Computed values

CaAuAs, (11-20) film, about 11 Å thick (on the ordered crystal's own axes), with Sb for the outermost As | HSE06 | calculated band gap: 0.0 eV
Pt2Pd3Zn2, (100) film, about 13 Å thick (on the ordered crystal's own axes), with Au for the outermost Pd | vdW-DF-cx | work function Φ: 4.6 eV